{"formula": "Cd4HgS4Te", "sg": "Cm", "case": "+1.6% biaxial strain in the (001) plane, other dimensions held", "xc": "PBEsol", "remark": "doubtful: two programs disagree under PBEsol", "E(ε) − E(0) [meV per atom]": 4.437}
{"formula": "BaMn2As2", "sg": "I4/mmm", "case": "+1% biaxial strain in the (100) plane", "xc": "MACE-MPA-0 (machine-learned potential)", "E(ε) − E(0) [meV per atom]": 1.588, "direction-averaged in-plane stress σip (positive for tension) [GPa]": 1.205}
{"formula": "TaWMo4CuIr", "sg": "Pmm2", "case": "+3% (010) biaxial strain", "xc": "r²SCAN", "remark": "doubtful", "E(ε) − E(0) [meV per atom]": 42.99}
{"formula": "SrPbMo2O8", "sg": "I-4", "case": "-0.8% uniaxial strain along [001]", "xc": "PBEsol", "E(ε) − E(0) [meV per atom]": 0.273, "uniaxial tensile stress (negative in compression) [GPa]": -0.586}
{"formula": "Mn3Pt", "sg": "P-4m2", "case": "+0.8% uniaxial deformation along [100]", "xc": "SevenNet-0 (machine-learned potential)", "remark": "doubtful", "E(ε) − E(0) [meV per atom]": 0.252, "uniaxial tensile stress (negative in compression) [GPa]": 0.796}
{"formula": "MnFe2Ni8", "sg": "C2/m", "case": "ε = +3.6% along [100], all other strain components zero", "xc": "PET-OMat-S (machine-learned potential)", "E(ε) − E(0) [meV per atom]": 12.30, "uniaxial tensile stress (negative in compression) [GPa]": 9.293}
{"formula": "stannite Cu2CdGeSe4", "sg": "I-42m", "case": "-3% biaxial strain in the (100) plane", "xc": "PET-OMat-S+D3(BJ) (machine-learned potential)", "E(ε) − E(0) [meV per atom]": 7.359, "direction-averaged in-plane stress σip (positive for tension) [GPa]": -1.730}
{"formula": "Ta2N", "sg": "P-31m", "case": "-2.4% uniaxial strain along [1-100]", "xc": "r²SCAN+SOC", "remark": "doubtful", "E(ε) − E(0) [meV per atom]": 8.629}